DFT results

Formula; Space group; Case; Theory; Remark; Result
rhombohedral lanthanum aluminate; -; Hf substitutional on Al adjacent to a N substitutional on O (Hf_Al–N_O), charge +2, C1 symmetry, local vibrational mode: the only one found about its light atoms; HSE06 at r2SCAN's lattice; its lab check passed, but had no case like this; harmonic frequency ω 947 cm-1
clean Mo(110); -; band of the Si-C stretch of CH3 bonded to Si (one mode per cell) at the reacting site before the step F* + SiMe3* → SiMe3F (earlier: SiMe3F dissociates at its bond to F), 1.1 nm² cell; PBEsol; such values missed their lab check in r2SCAN+rVV10; harmonic frequency ω 652 cm-1
IGZO (InGaZnO4); P2/m, no. 10; N substitutional on O adjacent to an In monovacancy (N_O–V_In), Ga and Zn ordered in rows, charge +1, C1 symmetry, local vibrational mode: the highest of 3 found about its light atoms; PBEsol at r2SCAN's lattice; "its lab check passed, but had no case like this; the defect has a further local mode, which wasn't calculated"; harmonic frequency ω 991 cm-1
bare Ru(0001); -; "band of the skeletal bend at C bonded to Ni and O (mixed with the skeletal bend at Ni bonded to three C and three Ru; 2 modes per cell) at the reacting site after the step Ni(CO)4 → Ni(CO)3* + CO*, 1.0 nm² cell"; rev-vdW-DF2; "such values missed their lab check in r2SCAN+rVV10; the product may have lower forms"; intensity-weighted centroid of the harmonic frequencies 359 cm-1
α-cristobalite SiO2(101) with 4.9 single silanols per nm²; -; band of the O-H stretch of weakly hydrogen-bonded OH bonded to Si (one mode per cell) at the reacting site after the step O-HfCl3* + Me2NNH2 → O-HfCl2(NHNMe2)* + HCl (earlier: HfCl4 binds at O-H and loses Cl as HCl), 1.6 nm² cell; PBEsol; "such values missed their lab check in r2SCAN+rVV10; the product may have lower forms"; harmonic frequency ω 3653 cm-1
CuAu-I ordered InGaAs2; P-4m2; Si on In's site next to a vacancy of In, In and Ga in alternate (001) planes (the real alloy is mostly random), charge -1, Cs symmetry, local vibrational mode: the 3rd highest of 3; RPBE at r2SCAN's lattice; -; ω_harm (64-site cell, 1 k-point) 342 cm-1
β-Si3N4(0001) with 6.0 NH2/nm² and 6.0 NH/nm²; -; "band of the Si-N stretch of NH2 bonded to Si (mixed with the motion of the slab's own bonds; 7 modes per cell) at the reacting site before the step N-H* + HfI4 → N-HfI3* + HI, 1.5 nm² cell"; r2SCAN+rVV10; such values missed their lab check in r2SCAN+rVV10; "intensity-weighted centroid of the harmonic frequencies 834 cm-1; harmonic vibrational frequency upon H-to-D isotopic substitution 789 cm-1"
c-boron arsenide; -; Si substitutional on B adjacent to the H interstitial (Si_B–H_i), charge 0, C3v symmetry, local vibrational mode: the highest of 4, mainly a stretch of Si-H; r2SCAN; -; "harmonic frequency ω 1911 cm-1; ω_harm (64-site cell, 1 k-point) 1911 cm-1; harmonic LVM frequency ω after D-for-H substitution at the defect 1367 cm-1; harmonic LVM frequency ω with one ³⁰Si instead of ²⁸Si at a distance of 1.53 Å from the defect H atom 1910 cm-1"